Calculated properties

compound & system & theory & remark & shortest bond from adsorbate N to surface Ge [Å] \\
\hline
atomic N adsorbed on Ge(100)-(2×1), with one OH and one H on each dimer, and every OH on the same side of the row & coverage 0.78 per nm² & r2SCAN+rVV10 & the gap nearly closes, so it's sensitive to the cell and method; at best metastable, as a reacted form is lower in r2SCAN+rVV10; a bond of the surface opens & 1.80 \\